compound; symmetry; system; functional; remark; result
Ga-vacancy defect near the interface of a pseudomorphically strained Al₀.₂₅Ga₀.₇₅N epilayer on GaN(0001); -; 4.2 Å into the GaN from interface 2, the N face, (000-1), of GaN against Al0.25Ga0.75N, at a site bonded to 4 N; DFT-r2SCAN; "one site in one model; the same calculation in HSE06 missed its lab check"; "spacing of the (q/q−1) and (q+1/q) charge transition levels, U_eff = ε(q/q−1) − ε(q+1/q), at q = -1 0.39 eV; spacing of the (q/q−1) and (q+1/q) charge transition levels, U_eff = ε(q/q−1) − ε(q+1/q), at q = -2 0.42 eV"
H at an interstitial site in low-density amorphous InGaZnO₄, ρ = 5.24 g cm⁻³; -; 168-atom sample no. 2; HSE06 + transition-state theory with r2SCAN prefactors; "a learned potential made the glass; the activation energy is too high, to judge by measurements"; "defect diffusivity at 100 °C in charge state +1, as log10(D in cm²/s) -14.7; defect diffusivity at 200 °C in charge state +1, as log10(D in cm²/s) -12.1; defect diffusivity at 300 °C in charge state +1, as log10(D in cm²/s) -10.5; defect diffusivity at 400 °C in charge state +1, as log10(D in cm²/s) -9.3"
wolfram; Pm3̄n; A15 structure, in tension along [110], other stresses relaxed; DFT-r2SCAN; -; "ε_trans along [001] at ε_axial = +1% -0.1 %; ε_trans along [001] at ε_axial = +2.5% -0.3 %; ε_trans along [001] at ε_axial = +5% -0.6 %; ε_trans along [001] at ε_axial = +7.5% -0.9 %; ε_trans along [001] at ε_axial = +10% -1.3 %; ε_trans along [001] at ε_axial = +12.5% -1.7 %"
magnesium aluminium oxide spinel; -; Gd(Mg); DD-RSH-CAM; "a lower state may be missing; the carriers may be the host's own; a further charge may be stable; this method missed its lab check"; highest stable charge state 1 e
GeSe glass; -; reaction Ge-Ge + NH3 → Ge-NH2 + H-Ge of one molecule with one Ge-Ge bond, at one 2.5 Å bond picked for a low transition state and for a low product, with the attacked Ge bonded to 3 Se and 1 Ge, and the leaving Ge to 4 Ge at angles of 82°, 107° and 112° to the bond, before the molecule comes; r2SCAN+rVV10; a learned potential made the glass; "Bader effective charge of the Ge being attacked 0.71 e; Bader charge of the leaving germanium 0.08 e"
β-Si₃N₄(0001) (NH₂: 6.0 nm⁻², NH: 6.0 nm⁻²); -; band of the Si-N stretch of NH2 bonded to Si (2 modes per cell) at the reacting site before the step N-H* + SiMe2(NMe2)2 → N-SiMe2(NMe2)* + HNMe2, 1.5 nm² cell; rev-vdW-DF2; such values missed their lab check in r2SCAN+rVV10; intensity-weighted ⟨ν̃_harm⟩ 811 cm^-1
grain-boundary Ta in fcc Cu (Σ27 symmetric tilt, (115) plane, [11̄0] axis); -; one solute atom per 1.00 nm²; DFT-r2SCAN; this method missed its lab check; lowest segregation energy, referenced to a substitutional site in bulk Cu (negative values favour segregation) -0.57 eV
the reaction SiH3Cl* → SiH2Cl* + H* on Si-terminated tetragonal MoSi2(112) precovered with 6.5 Br per nm²; -; 1.24 nm² cell; harmonic transition-state theory on optB88-vdW//rev-vdW-DF2; "the same calculation in rev-vdW-DF2 missed its lab check on clean surfaces' barriers; the surface itself rearranges; the layer rearranges into a higher form than its reference, and a lower one may exist; the layer has a lower arrangement that the search missed; the barrier may be too high, as the path starts above the reactants' lowest state"; base-10 logarithm of the per-site reverse rate constant in s⁻¹ at 300 °C and unit coverages 4.2
cadmium(II) telluride; -; Ag(Cd)-V(Te) pair, charge +1, atom: Cd with 3 Te at 2.76 to 2.77 Å, 3.5 Å from the defect; PBEsol ΔSCF on r2SCAN geometries; such values missed their lab check, which had only other elements; Cd 3d XPS chemical shift relative to the defect-free host 0.70 eV
α-aluminum(III) oxide; R3̄c; Cl(O)-Ga(Al) pair, charge 0, spin 1/2, about C1 symmetry, nucleus: O with 3 Al at 1.81 to 1.91 Å, 2.47 Å from the atom with the most spin; r2SCAN on HSE06 geometries; "this charge is never the stable one; the sign means little, as η is near 1"; CQ(¹⁷O) 2.57 MHz
(0001)-oriented wurtzite Zn₀.₆₇Mg₀.₃₃O between shorted (110)-oriented tungsten electrodes; -; 8 cation planes thick, ordered alloy with zigzag chains of the rarer cation, bcc W strained to fit the film, single domain; PBEsol with a finer k-mesh on r2SCAN+rVV10 geometries; "the same calculation in r2SCAN+rVV10 missed its lab check; the electrode is strained by up to 5.7%; an interface reacted; carriers spilled into the film in r2SCAN+rVV10, so barriers and fields reflect a pinned band edge, not the interface; includes any change in the interface's bonding"; change in electron Schottky barrier height on polarization reversal (P away from minus toward the electrode) -0.61 eV
amorphous In-Ga-Zn oxide (In:Ga:Zn = 1:2:1); -; "O atom (bonded to 2 In and 2 Ga; 2.72 Å from the defect) at an O vacancy (charge 0; the missing O was bonded to 1 In and 2 Ga; nearest metals Ga at 1.6 Å, In at 1.9 Å, Ga at 2.4 Å, Zn at 2.8 Å and In at 3.6 Å)"; DFT-r2SCAN; "such values missed their lab check; a learned potential made the glass"; "oxygen-17 quadrupolar coupling C_Q -2.02 MHz; electric field gradient asymmetry parameter 0.68"
amorphous phase of In-Ga-Zn-O with 2:3:1 cation stoichiometry; -; "O atom (bonded to 1 In and 2 Ga; 3.32 Å from the defect) at an O vacancy holding two H (charge 0; as two H on metals; the missing O was bonded to 1 In and 2 Ga; nearest metals Ga at 1.8 Å, In at 2.2 Å, Ga at 2.4 Å, Ga at 3.4 Å and Ga at 3.8 Å)"; DFT-r2SCAN; "such values missed their lab check; a learned potential made the glass"; "oxygen-17 quadrupolar coupling C_Q 2.85 MHz; electric field gradient asymmetry parameter 0.63"
reaction Al(CH3)(Cp)* → Al(Cp)* + CH3* on Al-terminated Ni2Al3(10-11); -; -; rev-vdW-DF2; "this method missed its lab check; the barrier may be too low, as DFT didn't follow the whole path"; energy barrier for the surface reaction from the adsorbed initial state 0.40 eV
wet-etch step in which aqueous F⁻ breaks the Si-O bond of the SiO₂ cluster model SiF₃-OSi(OH)₃; -; no further explicit waters, etchant at 1 mol/L, associative path; DLPNO-CCSD(T)/CBS//B3LYP-D4 plus ωB97M-V/SMD solvation; "this method missed its lab check; rough, as its top isn't a saddle; with so few waters the barrier may be far off"; "Gibbs free energy barrier at 25 °C (largest rise from the reactants or any preceding minimum) 137.2 kJ mol⁻¹; base-10 logarithm of the per-bond Eyring rate in s⁻¹ at 25 °C and an etchant concentration of 1 mol L⁻¹ -11.2"
4H-SiC; P63mc; B on C's site next to B on Si's site, 4H polytype, charge 0, Cs symmetry, local vibrational mode: the highest of 2, mostly of atoms other than the defect's B and B, in a phonon gap; DFT-r2SCAN; -; "squared amplitude of the normalized mass-weighted eigenvector on a C atom 1.65 Å from the defect B 0.33; fraction of the mode's kinetic energy on a C atom 1.64 Å from the defect's B atom (larger fraction of 2 such atoms) 0.25; squared amplitude of the normalised mass-weighted eigenvector on a C atom 1.64 Å from the defect B, smaller of 2 such values 0.13; fraction of the mode's kinetic energy on the defect B atom nearest to C 0.04"
amorphous In-Ga-O with In:Ga = 2:1; -; O atom (bonded to 1 In and 2 Ga at 1.85 to 2.26 Å), defect-free, quenched sample 3; r2SCAN with semicore states; "such values missed their lab check; a learned potential made the glass"; oxygen-17 quadrupolar coupling C_Q 3.03 MHz
monoclinic zirconium(IV) oxide; -; Ba(Zr), in the growth that favours it most, with chemical potentials relative to the elements of -5.63 eV for Ba and -9.04 eV for Zr; r2SCAN with HSE06 band edges; "not converged with the cell's size; not checked against measurements"; formation energy at the VBM for charge state +2 3.74 eV
amorphous phase of In-Ga-Zn-O with 2:1:3 cation stoichiometry; -; "Zn atom (bonded to 4 O; 3.97 Å from the defect) at an O vacancy holding one H (charge -1; as H on metal; the missing O was bonded to 3 In and 1 Zn; nearest metals In at 2.0 Å, Zn at 2.4 Å, In at 2.4 Å, In at 2.5 Å and Zn at 2.9 Å)"; DFT-r2SCAN; "not checked against measurements; a learned potential made the glass; metals trap two of the electrons, and in HSE06 such forms are almost never as stable as charge +1; includes a lasting rearrangement of the glass; without the cell's charged background, about 0.2 eV higher per unit of positive charge; with the core hole its sign may differ"; "Zn 1s XPS binding energy shift (initial-state approximation) referenced to the mean of all Zn sites in the defect-free film 0.27 eV; Zn 1s binding energy shift in the initial-state approximation, relative to the same atom without the defect -0.16 eV"
regular Ge–Ge linkage near the (001) Ge/GeO₂ interface (model #2); -; 0.0 Å into the Ge from interface 1, total charge 0, reaction: Ge-Ge + HF → Ge-F + H-Ge; DFT-HSE06; "one path at one site in one model; may include a change elsewhere in the stack; not checked against measurements"; activation energy of the forward reaction 1.94 eV
Cl-modified Mo(110) (7.2 Cl nm⁻² added to the bare surface); -; recoil ejection of MoCl from the surface, kick along the outward normal to the group MoCl as a whole with ligands that it shared with its neighbours, which has 10 Mo-Mo, 1 Mo-Cl and 2 Cl-Mo bonds to the surface and whose Mo lies 1.90 Å below the highest atom, 0.84 nm² cell at 0 K; r2SCAN molecular dynamics; not checked against measurements; "outward E_kin of MoCl after escape (estimate for 10.42 eV recoil) 0.14 eV; outward E_kin of MoCl after escape (estimate for 10.99 eV recoil) 0.64 eV; outward E_kin of MoCl after escape (estimate for 11.72 eV recoil) 1.35 eV"
reaction Al(CH3)* → Al* + CH3* on Al-terminated γ-TiAl(110) precovered with 11.0 C per nm²; -; 1.37 nm² cell; harmonic transition-state theory on RPBE//rev-vdW-DF2; "the surface itself rearranges; the layer rearranges into a lower form than its reference; the layer has a lower arrangement that the search missed; the saddle has no imaginary mode on a rigid slab; counts from the reactant's rearranged layer; may include a further rebuilding of the surface; may be too fast, as any rise to the separated fragments isn't counted"; "log10 of the forward rate constant in s⁻¹ at 200 °C -1.2; log10 of the forward rate constant in s⁻¹ at 300 °C 1.1; log10 of the forward rate constant in s⁻¹ at 400 °C 2.7"
amorphous In-Ga oxide (In:Ga = 1:2); -; O atom (neighbours Ga at 1.81 Å (which has 4 O), Ga at 1.90 Å (5 O), In at 2.08 Å (5 O)), defect-free, quenched sample 8, 1 eV broadening, energy scale calibrated to ZnO's measured peak; r2SCAN with a full core hole; "not checked against measurements; a learned potential made the glass"; "O K-edge XAS peak cross-section (1st of 2 peaks) 1.17 Mb; absolute height of the 2nd of 2 peaks in the oxygen K-edge absorption spectrum 0.93 Mb"
tantalum(III) nitride; P6̄2m; vacancy-mediated Cr diffusion, on Ta's site, paired with a vacancy of Ta; PBEsol on r2SCAN geometries; "not checked against measurements; may not be converged with the cell's size"; vacancy–solute binding energy, positive for attraction -0.09 eV